DFT results

* polar orthorhombic (Pca21) ZrO2 with Si on 3.12% of the cation sites and Ce on 3.12% of the cation sites, stress-free, one quasi-random Zr30SiCeO64 cell, single domain, axis 1 the long one and 3 along the polarization as counted from fluorite: LDA (remark: not checked against measurements) piezoelectric modulus e33 -1.96 C m⁻², piezoelectric modulus e31 -1.31 C m⁻², piezoelectric modulus e32 -1.82 C m⁻², piezoelectric modulus e15 -0.18 C m⁻², piezoelectric modulus e24 0.91 C m⁻²
* polar orthorhombic (Pca21) HfO2 with Y on 9.38% of the cation sites and V on 9.38% of the cation sites, stress-free, one quasi-random Hf26Y3V3O64 cell, single domain, axis 1 the long one and 3 along the polarization as counted from fluorite: HSE06 (remark: not checked against measurements; the polar phase is strongly distorted) piezoelectric modulus e33 -1.84 C m⁻², piezoelectric modulus e31 -3.39 C m⁻², piezoelectric modulus e32 -2.01 C m⁻², piezoelectric modulus e15 -1.01 C m⁻², piezoelectric modulus e24 0.44 C m⁻²
* polar orthorhombic (Pca21) ZrO2 with Si on 3.12% of the cation sites and Ti on 3.12% of the cation sites, stress-free, one quasi-random Zr30SiTiO64 cell, single domain, axis 1 the long one and 3 along the polarization as counted from fluorite: r²SCAN (remark: not checked against measurements; the polar phase is strongly distorted; functionals disagree widely) piezoelectric modulus e33 -1.82 C m⁻²
* hexagonal wurtzite AlN with 2.08% anion-site As doping, stress-free, Al48N47As cell, single domain: PBEsol (remark: not checked against measurements) piezoelectric modulus e33 1.60 C m⁻², piezoelectric modulus e31 -0.62 C m⁻², piezoelectric modulus e15 -0.34 C m⁻², e31,f piezoelectric coefficient of a substrate-clamped film -1.11 C m⁻²
* polar orthorhombic (Pca21) HfO2 with Y on 3.12% of the cation sites and F on 1.56% of the anion sites, stress-free, one quasi-random Hf31YO63F cell, single domain, axis 1 the long one and 3 along the polarization as counted from fluorite: PBEsol (remark: not checked against measurements) piezoelectric modulus e33 -1.31 C m⁻², piezoelectric modulus e31 -1.51 C m⁻², piezoelectric modulus e32 -1.38 C m⁻², piezoelectric modulus e15 -0.23 C m⁻², piezoelectric modulus e24 0.67 C m⁻²
* polar orthorhombic (Pca21) Hf0.5Zr0.5O2 with Gd on 12.5% of the cation sites, Si on 6.25% of the cation sites and compensating vacancies on 3.12% of the O sites, stress-free, one quasi-random Hf13Zr13Gd4Si2O62 cell, single domain, axis 1 the long one and 3 along the polarization as counted from fluorite: LDA (remark: not checked against measurements; a more distorted form of the stress-free polar phase is lower) piezoelectric modulus e33 -1.00 C m⁻², piezoelectric modulus e31 0.40 C m⁻², piezoelectric modulus e32 -0.76 C m⁻², piezoelectric modulus e15 0.11 C m⁻², piezoelectric modulus e24 0.82 C m⁻²